Rh(CH₂CHCH₂)(CH₂CHCH)* → Rh(CH₂CHCH₂)* + CH₂CHCH* on Rh(211); harmonic transition-state theory on r2SCAN+rVV10//rev-vdW-DF2 (remark: the same calculation in rev-vdW-DF2 missed its lab check on barriers; the saddle has no imaginary mode on a rigid slab; the slab's lower magnetic state isn't used); log10 of the forward rate constant in s⁻¹ (200 °C): 9.5; log10 of the forward rate constant in s⁻¹ (300 °C): 10.0; log10 of the forward rate constant in s⁻¹ (400 °C): 10.4; log10 of the backward rate constant in s⁻¹ (300 °C, per site at unit coverages): 9.5
dissociative electron attachment to gas-phase GaCl₂(NH₃) giving GaCl(NH₃)⁻ (a weakly bound complex of fragments) + Cl; r2SCAN-D4//ωB97X-D3(BJ) (remark: not checked against measurements); thermochemical threshold energy at 0 K: 2.66 eV
Si (001) (2×1 phase, H-capped elsewhere), band of the twist of BH2 bonded to Ge and Si (mixed with the wag of H bonded to B and Si; one mode per cell) at the reacting site after the step B2H6(g) → BH3* + BH3(g) (at the two atoms of one dimer (bare Si and bare Ge)), 2.4 nm² surface cell; r2SCAN+rVV10 (remark: the product may have lower forms); harmonic wavenumber: 943 cm-1; harmonic wavenumber with D in place of H: 679 cm-1
alpha-AlF₃ (R-3c), interstitial chlorine; r²SCAN (remark: the spin is unsure; a lower state may be missing; the guest may have taken a host atom's site); unpaired electrons (charge +3): 0.0; unpaired electrons (charge -1): 0.0
gas-phase dissociative ionization e⁻ + OSiMe3 → SiMe3⁺ + O + 2 e⁻, parent molecule: trimethylsiloxyl radical; CCSD(T)//ωB97X-D3(BJ) (remark: not checked against measurements); thermochemical threshold energy at 0 K: 11.16 eV
bare TiN(100), reaction [C6H4N3]* + Ru(tmm)(CO)3 → [C6H4N3]Ru(tmm)(CO)2* + CO (Ru(tmm)(CO)3 = tricarbonyl(trimethylenemethane)ruthenium) at a full inhibitor layer of benzotriazole (bound by benzotriazole → C6H4N3* + ½ H2; 5.0 per nm²), less one molecule per cell,, 1.78 nm² cell; optB88-vdW//r2SCAN+rVV10 (remark: not checked against measurements; from a constrained structure, not a true saddle); transition-state energy (relative to the separated reactants): 4.60 eV; activation barrier (from the adsorbed state): 5.17 eV
self-trapped holes (a peroxide at charge +2) in amorphous Ga2O3, on atoms within a few Å of an O site at the top of the valence band, originally bonded to Ga at 1.84 Å, Ga at 1.90 Å, Fermi level at the conduction band minimum, against the perfect film; r²SCAN (remark: a learned potential made the glass; not checked against measurements, and a related check on crystals missed; a single hole may be bound too weakly; one site in one model; includes a lasting rearrangement of the glass); formation energy (charge +1): 2.11 eV
bare α-Al2O3(0001), surface Al atom (bonded to 3 O, and to C of the adsorbate; 0.3 Å above the adsorbate-free surface's top heavy atom) beside reacted AlMe2(OiPr) (split into C4H10AlO (on Al and O) and CH3 (on Al)), coverage 0.73 per nm²; PBEsol ΔSCF on r2SCAN+rVV10 geometries (remark: its lab check passed, but had no case like this; its calibration, in a metal, may not carry over; other products may be lower); core-level Al 2p3/2 binding energy (from the vacuum level of the adsorbate-free surface, calibrated to one measured line): 79.12 eV
gaseous GeH(OH)2, name: hydridodihydroxogermanium; ωB97X-D3(BJ); Hirshfeld charge on the Ge atom: 0.39 e; Hirshfeld charge on the lone H on the central Ge: -0.04 e; least positive Hirshfeld charge on one hydroxo ligand: -0.18 e; most positive Hirshfeld charge on one hydroxo ligand: -0.16 e; Hirshfeld spin population on the Ge atom: 0.66; Hirshfeld spin population on the lone H on the central Ge: 0.13
an isolated pair of neutral Li and Ta atoms, lowest electronic state found, relative to the separate atoms; scalar-relativistic PBE0 (remark: not checked against measurements); interaction energy (0.125 Å apart): 9207.8 eV; interaction energy (0.15 Å apart): 6574.5 eV; interaction energy (0.2 Å apart): 3635.5 eV; interaction energy (0.25 Å apart): 2199.4 eV; interaction energy (0.3 Å apart): 1431.1 eV; interaction energy (0.35 Å apart): 978.0 eV
atomic Cl adsorbed on Co/Si-terminated CoSi(100) precovered with 15.4 Si per nm², 1.17 nm² cell; RPBE//rev-vdW-DF2 (remark: the same calculation in rev-vdW-DF2 missed its lab check on clean surfaces; the surface itself rearranges; the layer rearranges into a higher form than its reference, and a lower one may exist); adsorption energy (negative if bound): -3.34 eV; change in adsorption energy from the clean surface (positive if weaker): -0.33 eV
Pca2₁ Hf₀.₅Zr₀.₅O₂ with 6.25% Ti on the cation sites, 0 GPa, Hf₁₅Zr₁₅Ti₂O₆₄ quasirandom supercell, single configuration, single domain, 1-axis on the long axis, 3-axis on the polarization vector as defined from cubic fluorite; HSE (remark: not checked against measurements); elastic constant C11: 289 GPa; elastic constant C22: 392 GPa; elastic constant C33: 387 GPa; elastic constant C23: 117 GPa; elastic constant C13: 68 GPa; elastic constant C12: 102 GPa
In in place of Ga at the 180° domain wall on (10-10) in wurtzite GaN, the zigzag inversion boundary IDB*, charge 0, one defect per 99 Å² of wall, wall moving held flat; LDA on r2SCAN+rVV10 geometries (remark: not checked against measurements); barrier for the wall to step through the defect (easier direction): 3.578 eV; barrier for the wall to step through the defect (harder direction): 3.659 eV; highest overall climb for the wall to pass the defect (easier direction): 3.677 eV; highest overall climb for the wall to pass the defect (harder direction): 3.684 eV; barrier for the same area of wall without the defect: 3.459 eV
monoclinic HfO2 (P21/c), Mo on Hf's site, net spin 0 μB at charge +2 and 1 μB at charge +1; HISS (remark: the host also self-traps holes; such values missed their lab check); vertical emission energy if radiative (hole capture at charge +1): 1.14 eV; vertical photoionization energy (hole release from charge +2): 3.19 eV
the aqueous cleavage of the Si-N bond of Si(NH2)3-NH2 (a cluster model of silicon nitride) by water (helped by ethylenediamine), 3 further explicit waters, etchant at 1 mol/L, associative path; ωB97M-V/C-PCM//B3LYP-D4 (remark: this method missed its lab check); Gibbs energy of the product complex relative to the separated reactants (25 °C): -24.4 kJ/mol
InGaZnO4 (P2/m), Re on Ga's site, with its cations ordered, net spin 0 μB at charge +4 and 1 μB at charge +3; DD-r2SCAN (remark: an unsure charge correction; such values missed their lab check); vertical emission energy if radiative (electron capture at charge +4): 1.93 eV; vertical photoionization energy (electron release from charge +3): 4.05 eV; vertical photoionization energy (hole release from charge +4): 2.15 eV
perovskite-structured BaZrO₃, (001) film at +2% biaxial strain, space group Fmmm, pseudocubic axes a ≤ b; r2SCAN+rVV10 (remark: this method missed its lab check; r2SCAN+rVV10 missed a lab check of how strain shifts anatase's soft mode); soft-mode frequency along a: 91 cm-1; soft-mode frequency along b: 87 cm-1; soft-mode frequency along c: 107 cm-1; soft-mode share of the ionic permittivity along a: 0.73; soft-mode share of the ionic permittivity along b: 0.77; soft-mode share of the ionic permittivity along c: 0.46
NiSi (Pnma), isolated 1.11 nm thick (001) slab, 16-atomic-layer slab, both surfaces Si-terminated, unrelaxed spacing of 0.59 Å to the subsurface Ni layer, T = 300 K, transport along [100]; RPBE on rescaled r2SCAN geometries (remark: not checked against measurements); ballistic conductance per width: 6.09 G₀/nm; ballistic conductance per cross-sectional area: 0.417 ×10¹⁵ S/m²; ratio to the bulk's ballistic conductance per area: 0.654; ratio to the bulk's conductivity (at the same constant relaxation time): 0.405
reaction CH3C(CH3)CHC(CH3)CH3* → Hdmpd* + H* on Ru(0001), Hdmpd: 2,4-dimethyl-1,3-pentadiene; rev-vdW-DF2 (remark: this method missed its lab check); activation barrier from the adsorbed reactant: 0.40 eV
complex of one oxygen vacancy and 2 hydrogen atoms near the a-Al₂O₃/a-InGaZnO₄ interface, within non-crystalline Al₂O₃, 1.2 Å from interface no. 1; HSE (remark: one site in one model; the passivant doesn't stay bonded at the defect; its depth differs with its charge; this method missed its lab check); isotropic Ga-69 hyperfine coupling of the atom with the most spin (charge state +3): 3112.2 MHz
amorphous WO₃ with 4.1 OH/nm² (model of the native oxide on W), reaction O-[C5H13O2Si]* + Hf(NMe2)4 → O-Hf(NMe2)3* + [C5H13O2Si]NMe2 (Hf(NMe2)4 = tetrakis(dimethylamido)hafnium) at a full inhibitor layer of trimethoxy(propyl)silane (bound by Si(nPr)(OMe)3 + H* → SiC5H13O2* + CH4O; 2.0 per nm²), less one molecule per cell,, surface cell area 1.46 nm²; optB88-vdW//r2SCAN+rVV10 (remark: not checked against measurements; one patch of a glass that a learned potential made); reaction energy (from the separated reactants to the adsorbed products): -0.74 eV
the gas-phase reaction Hf(OH)2 → Hf(OH) + OH; ωB97M-V//PBE0-D3(BJ) (remark: not checked against measurements; spin-orbit coupling is treated only roughly); bond dissociation enthalpy at 298 K: 552.2 kJ/mol; Gibbs energy of reaction at 298 K and 1 bar: 509 kJ/mol; Gibbs energy of reaction at 500 K and 1 bar: 479 kJ/mol; Gibbs energy of reaction at 700 K and 1 bar: 450 kJ/mol
amorphous SiO2 with 4.1 OH per nm², reaction [CH3O3S]* + HfCp(NMe2)3 → NMe2* + [CH3O3S]Hf(C5H5)(NMe2)2 (HfCp(NMe2)3 = (cyclopentadienyl)tris(dimethylamido)hafnium) at a full inhibitor layer of methanesulfonic acid (bound by MeSO3H + OH* → CH3SO3* + H2O; 3.4 per nm²), 1.45 nm² cell; optB88-vdW//r2SCAN+rVV10 (remark: not checked against measurements; an unconfirmed saddle; one patch of a glass that a learned potential made; the slab has a lower form); transition-state energy (relative to the separated reactants): 0.30 eV; activation barrier (from the adsorbed state): 1.29 eV
gas-phase dissociation SnCl2(NEtMe) → SnCl2 + NEtMe; PBE0-D3(BJ)//ωB97X-D3(BJ) (remark: not checked against measurements); bond dissociation energy at 0 K: 1.05 eV
H-covered Si(001)-2×1, reaction PH3(g) + H* → PH2* + H2(g) (exchange with a surface group; the two bonds swap partners) at a surface Ge atom next to Ge, 2.36 nm² cell; transition-state theory on rev-vdW-DF2//r2SCAN+rVV10 (remark: not checked against measurements); log10 of the rate of crossing the barrier in s⁻¹ (from the gas at 1 Torr, per free site, 400 °C): -10.0; log10 of the rate of crossing the barrier in s⁻¹ (from the gas at 1 Torr, per free site, 600 °C): -7.0; log10 of the rate of crossing the barrier in s⁻¹ (from the gas at 1 Torr, per free site, 800 °C): -5.0; log10 of the rate of crossing the barrier in s⁻¹ (from the gas at 1 Torr, per free site, 1000 °C): -3.6
charge-compensated Al/Si co-doped polar orthorhombic ZrO₂ (Pca2_1) with Al on 12.5% and Si on 6.25% of cation sites and vacancies on 3.12% of O sites, σ = 0, single SQS configuration, Zr₂₆Al₄Si₂O₆₂; r2SCAN+rVV10 (remark: the polar phase is strongly distorted; the cell is held, and may deform if free; linear only in small fields); mean static permittivity (at fixed strain): 29.2; static permittivity along the long axis a (at fixed strain): 20.9; static permittivity along b (at fixed strain): 28.2; static permittivity along the polar axis c (at fixed strain): 38.3
Ga-substituted polar orthorhombic Hf₀.₅Zr₀.₅O₂ with Ga on 6.25% of cation sites and 1.56% of the O sites vacant to compensate it, (111) thin film, in-plane biaxial strain -1%, one Hf₁₅Zr₁₅Ga₂O₆₃ quasirandom supercell, homogeneous ferroelectric switching with the path passing through the tetragonal polymorph; DFT-LDA (remark: not checked against measurements; the tetragonal structure is distorted); switching barrier: 43.9 meV per formula unit; energy of the reversed state relative to the start, with the dopants left in place: 35.4 meV per formula unit; spontaneous polarization (half the charge switched along c): 48.5 μC/cm²
the reaction SiCl2F* → SiClF* + Cl* on Ni-terminated δ-Ni2Si(100) (axes b < a < c); harmonic transition-state theory on RPBE//rev-vdW-DF2 (remark: only an estimate, as no saddle converged); log10 of the forward rate constant in s⁻¹ (200 °C): 8.5; log10 of the forward rate constant in s⁻¹ (300 °C): 9.2; log10 of the forward rate constant in s⁻¹ (400 °C): 9.7; log10 of the backward rate constant in s⁻¹ (300 °C, per site at unit coverages): 8.8
gaseous BF3(NCMe), name: (acetonitrile)trifluoroboron; CCSD(T)//ωB97X-D3(BJ) (remark: not checked against measurements); vertical ionization energy: 13.83 eV; adiabatic ionization energy (the cation is in loosely held pieces): 12.20 eV; adiabatic electron affinity: 0.63 eV; anion vertical detachment energy: 2.30 eV
an extra La atom in hydrogenated amorphous silicon carbonitride (SiCN:H) with 39% H, charge +1, mean over cells' lowest sites; r²SCAN (remark: the glass is a bond-switching model); Bader charge of La: 1.99 e; net spin moment: 0 μB
amorphous InGaZnO_x (In/Ga/Zn molar ratio 1/1/4), Zn atom (bonded to 3 O; to 4 O without the defect; 1.77 Å from the defect) at an O vacancy (charge 0; the missing O was bonded to 1 In, 1 Ga and 1 Zn; nearest metals In at 1.1 Å, Zn at 1.8 Å, Ga at 2.9 Å, Zn at 3.1 Å and Zn at 3.3 Å); r²SCAN (remark: such values missed their lab check; a learned potential made the glass); quadrupole coupling C_Q of ⁶⁷Zn: 21.5 MHz; field-gradient asymmetry η: 0.51
the gas-phase dissociation BH(PH3) → BH + PH3; r2SCAN-D4//ωB97X-D3(BJ) (remark: not checked against measurements); bond dissociation energy at 0 K: 1.60 eV